Calculated properties

Calculations on one argon atom introduced into the amorphous Ti35Al15N50 structure (mean across supercells, quantum tunneling not included) with r²SCAN + harmonic transition-state theory (remark: not checked against measurements; a site's energy may be too low, if the glass itself settled; a cell of the glass isn't fully settled; the settled glass's own saddles weren't calculated, which makes the barrier unsure; a most stable site has a host atom moved to another place, and a lower one may have been missed; an unconverged hop may be higher; the glass itself settled at a site, which makes this unsure; mostly host atoms move at a saddle, so the prefactor is poor; for H in metallic glasses such barriers are mostly above the measured ones; a learned potential made the glass; may be off by several orders of magnitude) yield a log10 of the diffusivity in m²/s (25 °C) of -90.4, a log10 of the diffusivity in m²/s (100 °C) of -73.6 and a log10 of the diffusivity in m²/s (400 °C) of -44.0.
With r²SCAN+rVV10 + harmonic transition-state theory on rescaled r²SCAN geometries and vibrations, we obtain for interstitial B diffusion in molybdenum hemicarbide (Mo2C) (space group Pbcn, no. 60) (in the direction of most rapid transport, [001]) (remark: not checked against measurements; one saddle of the network is mostly a move of host atoms, with an assumed prefactor; most of the impurity would be trapped at vacancies, so a measured diffusivity would be lower) a log10 of the diffusivity in m²/s (100 °C) of -35.8, a log10 of the diffusivity in m²/s (400 °C) of -22.5, a log10 of the diffusivity in m²/s (800 °C) of -16.3, an activation energy of diffusion (Arrhenius slope at 400 °C) of 2.22 eV and a log10 of the diffusion prefactor D0 in m²/s (400 °C) of -5.9.
Calculations on one helium atom introduced into the amorphous W2N structure (mean across supercells, quantum tunneling not included) with r²SCAN + harmonic transition-state theory (remark: not checked against measurements; leaves out a cell with no converged saddle; for H in metallic glasses such barriers are mostly above the measured ones; a learned potential made the glass; may be off by several orders of magnitude) yield a log10 of the diffusivity in m²/s (25 °C) of -60.5, a log10 of the diffusivity in m²/s (100 °C) of -49.7 and a log10 of the diffusivity in m²/s (400 °C) of -30.5.
With r²SCAN+rVV10 + harmonic transition-state theory on rescaled r²SCAN geometries and vibrations, we obtain for interstitial O diffusion in vanadium disilicide (VSi2) (space group P6_222, no. 180) ([001] direction, where diffusivity is lowest) (remark: not checked against measurements; a lower path may have been missed) a log10 of the diffusivity in m²/s (100 °C) of -16.8, a log10 of the diffusivity in m²/s (400 °C) of -12.2, a log10 of the diffusivity in m²/s (800 °C) of -10.1, an activation energy of diffusion (Arrhenius slope at 400 °C) of 0.76 eV and a log10 of the diffusion prefactor D0 in m²/s (400 °C) of -6.5.
Calculations on interstitial P diffusion in Ru2Al3 (space group I4/mmm, no. 139) ([001] direction, where diffusivity is lowest) with RPBE + harmonic transition-state theory on rescaled r²SCAN geometries and vibrations (remark: not checked against measurements; most of the impurity would be trapped at vacancies, so a measured diffusivity would be lower) yield a log10 of the diffusivity in m²/s (100 °C) of -36.6, a log10 of the diffusivity in m²/s (400 °C) of -22.7, a log10 of the diffusivity in m²/s (800 °C) of -16.3, an activation energy of diffusion (Arrhenius slope at 400 °C) of 2.31 eV and a log10 of the diffusion prefactor D0 in m²/s (400 °C) of -5.4.
With r²SCAN + harmonic transition-state theory, we obtain for interstitial S diffusion in titanium disilicide (TiSi2) (space group Fddd, no. 70) (resting state: S_Si + kicked-out Si, ∥ [001] (fastest direction), cell setting a ≤ b ≤ c) (remark: not checked against measurements; the lowest interstitial has a host atom off its site, which may take a high barrier to reach; most of the impurity would be trapped at vacancies, so a measured diffusivity would be lower) a log10 of the diffusivity in m²/s (800 °C) of -12.7 and a log10 of the diffusion prefactor D0 in m²/s (400 °C) of -6.9.
Calculations on N migration by the interstitial mechanism in Ti2AlC (space group P63/mmc) (in the fastest direction, within the (001) plane) with RPBE + harmonic transition-state theory on rescaled r²SCAN geometries and vibrations (remark: not checked against measurements; most of the impurity would be trapped at vacancies, so a measured diffusivity would be lower; reaching this path from the most stable site may cost more) yield a log10 of the diffusivity in m²/s (100 °C) of -22.2, a log10 of the diffusivity in m²/s (400 °C) of -14.8, a log10 of the diffusivity in m²/s (800 °C) of -11.3, an activation energy of diffusion (Arrhenius slope at 400 °C) of 1.23 eV and a log10 of the diffusion prefactor D0 in m²/s (400 °C) of -5.5.
With r²SCAN+rVV10 + harmonic transition-state theory on rescaled r²SCAN geometries and vibrations, we obtain for interstitial Cl diffusion in zirconium boride (ZrB2) (space group P6/mmm, no. 191) (in the direction of most rapid transport, [001]) (remark: not checked against measurements; most of the impurity would be trapped at vacancies, so a measured diffusivity would be lower) a log10 of the diffusivity in m²/s (100 °C) of -21.4, a log10 of the diffusivity in m²/s (400 °C) of -14.7, a log10 of the diffusivity in m²/s (800 °C) of -11.6, an activation energy of diffusion (Arrhenius slope at 400 °C) of 1.11 eV and a log10 of the diffusion prefactor D0 in m²/s (400 °C) of -6.4.
With r²SCAN+rVV10 + harmonic transition-state theory on rescaled r²SCAN geometries and vibrations, we obtain for interstitial B diffusion in tantalum(III) nitride (TaN) (space group P-62m, no. 189) (B on the N site with that N atom displaced, slowest direction, in the (001) plane) (remark: not checked against measurements; one saddle of the network is mostly a move of host atoms, with an assumed prefactor; most of the impurity would be trapped at vacancies, so a measured diffusivity would be lower) a log10 of the diffusivity in m²/s (100 °C) of -53.4, a log10 of the diffusivity in m²/s (400 °C) of -32.7, a log10 of the diffusivity in m²/s (800 °C) of -23.1, an activation energy of diffusion (Arrhenius slope at 400 °C) of 3.44 eV and a log10 of the diffusion prefactor D0 in m²/s (400 °C) of -7.0.
Calculations on interstitial H diffusion in titanium carbosilicide (Ti3SiC2) (space group P6_3/mmc, no. 194) (∥ [001], direction of lowest diffusivity, no quantum tunneling) with r²SCAN+rVV10 + harmonic transition-state theory on rescaled r²SCAN geometries and vibrations (remark: not checked against measurements) yield a log10 of the diffusivity in m²/s (100 °C) of -24.5, a log10 of the diffusivity in m²/s (400 °C) of -16.0, a log10 of the diffusivity in m²/s (800 °C) of -12.3, an activation energy of diffusion (Arrhenius slope at 400 °C) of 1.38 eV and a log10 of the diffusion prefactor D0 in m²/s (400 °C) of -5.7.
Calculations on interstitial S diffusion in moly disilicide (MoSi2) (space group I4/mmm, no. 139) ([001] direction, where diffusivity is lowest) with RPBE + harmonic transition-state theory on rescaled r²SCAN geometries and vibrations (remark: not checked against measurements; most of the impurity would be trapped at vacancies, so a measured diffusivity would be lower) yield a log10 of the diffusivity in m²/s (100 °C) of -22.4, a log10 of the diffusivity in m²/s (400 °C) of -15.4, a log10 of the diffusivity in m²/s (800 °C) of -12.2, an activation energy of diffusion (Arrhenius slope at 400 °C) of 1.16 eV and a log10 of the diffusion prefactor D0 in m²/s (400 °C) of -6.7.
With PBEsol + harmonic transition-state theory on rescaled r²SCAN geometries and vibrations, we obtain for interstitial Cl diffusion in iridium(IV) oxide (IrO2) (space group P4_2/mnm, no. 136) (Cl on the O site with that O atom displaced, slowest direction, in the (001) plane) (remark: not checked against measurements; one saddle of the network is mostly a move of host atoms, with an assumed prefactor; an unconverged hop may be higher; a lower path may have been missed; most of the impurity would be trapped at vacancies, so a measured diffusivity would be lower; reaching this path from the most stable site may cost more) a log10 of the diffusivity in m²/s (100 °C) of -17.5, a log10 of the diffusivity in m²/s (400 °C) of -13.2, a log10 of the diffusivity in m²/s (800 °C) of -11.3, an activation energy of diffusion (Arrhenius slope at 400 °C) of 0.71 eV and a log10 of the diffusion prefactor D0 in m²/s (400 °C) of -7.9.
With PBEsol + harmonic transition-state theory on rescaled r²SCAN geometries and vibrations, we obtain for B migration by the interstitial mechanism in CoSi (space group P213) (remark: not checked against measurements; most of the impurity would be trapped at vacancies, so a measured diffusivity would be lower) a log10 of the diffusivity in m²/s (100 °C) of -27.2, a log10 of the diffusivity in m²/s (400 °C) of -17.6, a log10 of the diffusivity in m²/s (800 °C) of -13.2, an activation energy of diffusion (Arrhenius slope at 400 °C) of 1.60 eV and a log10 of the diffusion prefactor D0 in m²/s (400 °C) of -5.7.
With r²SCAN + harmonic transition-state theory, we obtain for interstitial S diffusion in tungsten mononitride (WN) (space group Pm-3m, no. 221) (host N pushed off its site and replaced by S in the relaxed initial state) (remark: not checked against measurements; the lowest interstitial has a host atom off its site, which may take a high barrier to reach; in the undisturbed crystal it would dissolve less, bind to vacancies more strongly and perhaps move faster; one saddle of the network is mostly a move of host atoms, with an assumed prefactor; a lower path may have been missed; most of the impurity would be trapped at vacancies, so a measured diffusivity would be lower) a log10 of the diffusivity in m²/s (100 °C) of -71.9, a log10 of the diffusivity in m²/s (400 °C) of -43.0, a log10 of the diffusivity in m²/s (800 °C) of -29.6, an activation energy of diffusion (Arrhenius slope at 400 °C) of 4.81 eV and a log10 of the diffusion prefactor D0 in m²/s (400 °C) of -6.9.
With PBEsol + harmonic transition-state theory on rescaled r²SCAN geometries and vibrations, we obtain for an extra C atom in amorphous Ta36Si14N50 (mean over cells, no tunneling) (remark: not checked against measurements; a cell of the glass isn't fully settled; the settled glass's own saddles weren't calculated, which makes the barrier unsure; a most stable site has a host atom moved to another place, and a lower one may have been missed; mostly host atoms move at a saddle, so the prefactor is poor; for H in metallic glasses such barriers are mostly above the measured ones; a learned potential made the glass; may be off by several orders of magnitude) a log10 of the diffusivity in m²/s (25 °C) of -56.3, a log10 of the diffusivity in m²/s (100 °C) of -46.3 and a log10 of the diffusivity in m²/s (400 °C) of -28.7.